Calculated properties

Ru2NpSi2 [#139], (100)-oriented surface, 6.2 Å thick layer by GGA-PBEsol -> work function φ 4.33 eV
Zr4TaS10 [C2/m], sheet, 2 layers by r²SCAN -> work function φ 5.38 eV
CrV [#227], (111)-oriented surface, 16.6 Å thick layer by optB86b-vdW -> work function φ 4.24 eV
Au5Ta [#189], (10-10)-oriented surface, 8.5 Å thick layer by r2SCAN+SOC -> work function φ 5.25 eV
MoW3Ta3 [#160], (11-20)-oriented surface, 4.5 Å thick layer by GGA-PBEsol -> work function φ 4.63 eV
Mo3Nb2Ta [#51], (001)-oriented surface, 9.6 Å thick layer by r2SCAN+SOC -> work function φ 3.80 eV
MoTiSeTe3 [#12], isolated sheet, 2 layers thick by rVV10 -> work function φ 5.33 eV
Pd3S [#63], (100)-oriented surface, 7.3 Å thick layer by r2SCAN+SOC -> work function φ 4.14 eV
AlAg4Au [#65], (010)-oriented surface, 12.5 Å thick layer by r²SCAN -> work function φ 4.32 eV
Y6SbTe3S2 [#12], (010)-oriented surface, 12.3 Å thick layer by HSE -> work function φ 2.79 eV
MgPt3 [Pm-3m], (111) surface, 11.3 Å film by HSE -> work function φ 4.86 eV
Pd6Ca2Sb3 [#189], (10-10)-oriented surface, 13.2 Å thick layer by HSE -> work function φ 4.03 eV